DFT results

compound  space group  case  theory  closest Cl-Ti contact [Å]  Cl offset from the closest perfect-lattice Ti position (a vacancy) [Å]  Cl hop length [Å]
hexagonal Ti  P63/mmc, No. 194  Cl diffusing interstitially, transition state (highest barrier) for (001) in-plane diffusion, Cl surrounded by 6 Ti, host Ti off its lattice positions  r²SCAN  2.23  1.44  1.41